Calculated properties

Crystal  Case  Method  r(C···H) of the scissile bond in the transition structure [Å]  ν‡ (magnitude of the imaginary frequency, fixed slab) [cm-1]  q_Bader(ads) at the TS [e]  ZPE correction to the forward barrier [eV]
the reaction HCOOH* → COOH* + H* on Ru(0001) precovered with 1.9 (EtCp) per nm²  1.59 nm² cell  rev-vdW-DF2  1.35  266  -0.64  -0.11